First-principles data

Mo5N3 (P63/mmc), (10-12) surface; r²SCAN; E_vac − EF 4.36 eV
(100) FeCo2BeSi2 surface (Cmmm); r²SCAN; E_vac − EF 4.92 eV
(0001) NdGeC6 surface (P6/mmm); r²SCAN+D4; E_vac − EF 3.32 eV
(021) Y2C2Te surface (Pnma); r²SCAN+rVV10; E_vac − EF 2.90 eV
(010) Hf2Re surface (Cmcm); r²SCAN; E_vac − EF 2.85 eV
(110) Au2CuAl surface (Pmm2); PBEsol; E_vac − EF 4.79 eV
(0001) Sc2Ti3Ge3 surface (P6_3/mcm); r²SCAN; E_vac − EF 3.02 eV
NiCu4Ge (P21/m), (20-3) surface, no spin; r²SCAN; E_vac − EF 4.81 eV
Cu6Sn5 (C2/c), (31-4) surface; RPBE; E_vac − EF 4.21 eV
(334) Sr3Be2ZnSi3 surface (Cmcm); r²SCAN; E_vac − EF 3.29 eV
(001) CoOs2Au2Al4 surface (I4/mmm); r²SCAN; E_vac − EF 5.18 eV
(01-15) CsY3Te4 surface (R-3m); r²SCAN+rVV10; E_vac − EF 2.63 eV
Th5Be4Ga2Ge2Si3 (Cmcm), (131) surface; r²SCAN; E_vac − EF 3.57 eV
(11-21) Pt2ZrAl surface (P6_3/mmc); PBEsol; E_vac − EF 4.27 eV
(100) Sr8ON4 surface (F-43m); r²SCAN+rVV10; E_vac − EF 2.74 eV
(10-17) Sc2TaS6 surface (R-3); vdW-DF-cx; E_vac − EF 5.69 eV
VAs2 (I4/mcm), (101) surface; r²SCAN; E_vac − EF 4.69 eV
(0001) W2NiP4 surface (R-3m), spin polarisation off; r²SCAN; E_vac − EF 5.69 eV
(021) BiRh3Te2 surface (Cmcm); r²SCAN+rVV10; E_vac − EF 4.50 eV
(001) Ir2Si surface (P4/nmm); r²SCAN; E_vac − EF 4.97 eV
(011) Ta5GaSi3 surface (Pnma); r²SCAN; E_vac − EF 4.59 eV
η-Ta2N3 (Pnma), (101) surface; r²SCAN; E_vac − EF 5.18 eV
Lu2Hf3 (Cmcm), (100) surface; r²SCAN; E_vac − EF 2.95 eV
TaZn2Al (P4/mmm), (110) surface; r²SCAN; E_vac − EF 4.27 eV